{"compound": "B2 AlIr", "method": "TASK", "remark": "not checked against measurements", "ballistic conductance per area (across the (001) plane) [×10¹⁵ S/m²]": 0.320, "ballistic conductance per area (across the (110) plane) [×10¹⁵ S/m²]": 0.307, "ballistic conductance per area (across the (111) plane) [×10¹⁵ S/m²]": 0.308, "ballistic conductance per area (mean over all planes) [×10¹⁵ S/m²]": 0.310}
{"compound": "Ni2Lu3Ge3", "space_group": "Cmcm, No. 63", "system": "structure optimized with r2SCAN, axes chosen so that c > b > a", "method": "DFT (r2SCAN)", "ballistic conductance per area (across the (111) plane) [×10¹⁵ S/m²]": 0.301}
{"compound": "IrLuGe", "space_group": "Pnma, No. 62", "system": "r²SCAN geometry, b < a < c setting", "method": "DFT (r2SCAN)", "ballistic conductance per area (across the (111) plane) [×10¹⁵ S/m²]": 0.234}
{"compound": "MgNiGe", "space_group": "Pnma", "system": "r2SCAN structure, axes b < a < c", "method": "hybrid DFT (HSE06)", "ballistic conductance per area (across the (111) plane) [×10¹⁵ S/m²]": 0.576}
{"compound": "CuHf2Ge4", "space_group": "Cmcm, No. 63", "system": "structure optimized with r2SCAN, axes chosen so that b > a > c", "method": "DFT (PBEsol)", "ballistic conductance per area (across the (111) plane) [×10¹⁵ S/m²]": 0.357}
{"compound": "RhScSi", "space_group": "Pnma, No. 62", "system": "r²SCAN geometry, b < a < c setting", "method": "DFT (PBEsol)", "ballistic conductance per area (across the (111) plane) [×10¹⁵ S/m²]": 0.334}
{"compound": "B2 CuPd", "system": "cell and coordinates from the r²SCAN meta-GGA", "method": "DFT (PBEsol)", "ballistic conductance per area (across the (001) plane) [×10¹⁵ S/m²]": 0.905, "ballistic conductance per area (across the (110) plane) [×10¹⁵ S/m²]": 0.801, "ballistic conductance per area (across the (111) plane) [×10¹⁵ S/m²]": 0.841}
{"compound": "CrB-type VB", "space_group": "Cmcm", "system": "r2SCAN structure, axes c < a < b", "method": "hybrid DFT (HSE06)", "ballistic conductance per area (across the (001) plane) [×10¹⁵ S/m²]": 0.564, "ballistic conductance per area (across the (100) plane) [×10¹⁵ S/m²]": 0.432, "ballistic conductance per area (across the (010) plane) [×10¹⁵ S/m²]": 0.546, "ballistic conductance per area (across the (110) plane) [×10¹⁵ S/m²]": 0.447, "ballistic conductance per area (across the (101) plane) [×10¹⁵ S/m²]": 0.504, "ballistic conductance per area (across the (011) plane) [×10¹⁵ S/m²]": 0.564}
{"compound": "InCuPt2", "space_group": "P4/mmm, No. 123", "system": "cell and coordinates from the r²SCAN meta-GGA", "method": "DFT (r2SCAN)", "ballistic conductance per area (across the (001) plane) [×10¹⁵ S/m²]": 0.573, "ballistic conductance per area (across the (100) plane) [×10¹⁵ S/m²]": 0.432, "ballistic conductance per area (across the (110) plane) [×10¹⁵ S/m²]": 0.437, "ballistic conductance per area (across the (101) plane) [×10¹⁵ S/m²]": 0.531, "ballistic conductance per area (across the (111) plane) [×10¹⁵ S/m²]": 0.507}
{"compound": "Cu3Ti-type SnCu3", "system": "crystal structure from r2SCAN, cell edges a, c, b in order of increasing length", "method": "DFT (PBEsol)", "ballistic conductance per area (across the (111) plane) [×10¹⁵ S/m²]": 0.777}
{"compound": "Mg2Cu", "space_group": "Fddd", "system": "r2SCAN structure, axes a < b < c", "method": "hybrid DFT (HSE06)", "ballistic conductance per area (across the (001) plane) [×10¹⁵ S/m²]": 0.487, "ballistic conductance per area (across the (100) plane) [×10¹⁵ S/m²]": 0.596, "ballistic conductance per area (across the (010) plane) [×10¹⁵ S/m²]": 0.529, "ballistic conductance per area (across the (110) plane) [×10¹⁵ S/m²]": 0.574, "ballistic conductance per area (across the (101) plane) [×10¹⁵ S/m²]": 0.591, "ballistic conductance per area (across the (011) plane) [×10¹⁵ S/m²]": 0.514}
{"compound": "Nb3B3C", "space_group": "Cmcm, No. 63", "system": "structure optimized with r2SCAN, axes chosen so that b > a > c", "method": "DFT (PBEsol)", "ballistic conductance per area (across the (001) plane) [×10¹⁵ S/m²]": 0.517, "ballistic conductance per area (across the (100) plane) [×10¹⁵ S/m²]": 0.543, "ballistic conductance per area (across the (010) plane) [×10¹⁵ S/m²]": 0.223, "ballistic conductance per area (across the (110) plane) [×10¹⁵ S/m²]": 0.541, "ballistic conductance per area (across the (101) plane) [×10¹⁵ S/m²]": 0.514, "ballistic conductance per area (across the (011) plane) [×10¹⁵ S/m²]": 0.515}